Simulation summary

Compound	Symmetry	System	Functional	Remark	Result
Ba2SrTaO6	C2/m	(010) surface, 12.1 Å film	HISS	-	N(E) within ~0.2 eV of E_F 0.614 states/eV per atom
CdZn4Te5	Cm, monoclinic	substitutional Li impurity at the Cd site (Li_Cd), 1 in 5	HSE06	-	calculated energy separation between the highest filled and lowest empty states 0.000 eV
NiRu2Cu2Al5	Cm, monoclinic	-	r2SCAN	-	mass density 6.186 g cm⁻³; mean nearest-neighbor separation 2.460 Å; lattice parameter a 11.82 Å; length of lattice vector b 4.007 Å; lattice constant c 6.987 Å; lattice angle β of the conventional cell 122.0 deg
pentacopper silicide (Cu5Si)	P-62m, hexagonal	-	PET-OMAD-S (machine-learned potential)	without LO-TO splitting	highest optical phonon frequency at Γ 289 cm-1
L21 MnCo2Sb	-	-	PBEsol	-	mean atomic volume 13 Å3/atom
MgZr3Ti2	P4/mmm	(110) surface, 4.3 Å film	r2SCAN	-	N(E) within ~0.2 eV of E_F 1.074 states/eV per atom
(100)-oriented Mg2Sn2GeO8 surface	C2/m, monoclinic	15.0 Å film	LDA	-	CBM depth below vacuum 3.9 eV
WMoS3Se	Cm, monoclinic	neutral Se on the S site (Se_S) (site 2 of 3), 36-atom cell	GFN1-xTB (tight binding)	-	calculated largest E_g near the Fermi energy 1.781 eV; calculated energy separation between the highest filled and lowest empty states 1.781 eV
Co5IrPd6	P3m1, trigonal	middle pair	r2SCAN	-	N(E) within ~0.4 eV of E_F 0.815 states/eV per atom; spin polarisation in the vicinity of the Fermi level -58.34 %; cell spin magnetic moment 26.2 Bohr magnetons; maximum site-projected spin moment 2.204 Bohr magnetons; pair interaction energy E_int (negative values indicate attraction) -0.087 eV
(100)-oriented B5N4P surface	I-4, tetragonal	9.0 Å film	LDA	doubtful: it includes the strain energy of another functional's geometry	surface energy 3.7 J m⁻²
NaGeCl3	R3c, rhombohedral	neutral Na monovacancy (V_Na), 30-atom cell, from the pure elements	SevenNet-l3i5 (machine-learned potential)	-	defect formation energy 3.0 eV
(010)-oriented Y2FeC2 surface	C2/m, monoclinic	10.0 Å film	r2SCAN+rVV10	-	surface energy 1.4 J m⁻²
(110)-oriented BaCaZn surface	C2/m, monoclinic	8.5 Å film	r2SCAN	-	surface energy 0.4 J m⁻²
LaAuOS	Cmme, orthorhombic	neutral La monovacancy (V_La), 32-atom cell, from the pure elements	SevenNet-l3i5 (machine-learned potential)	-	defect formation energy 9.4 eV
Y7ScSi8	C2/m, monoclinic	far pair	HSE06	-	N(E) within ~0.4 eV of E_F 0.409 states/eV per atom
Mg3RhAl3Si2	P31m	neutral Si-on-Mg antisite, 54-atom cell	TM	-	N(E) within ~0.4 eV of E_F 0.336 states/eV per atom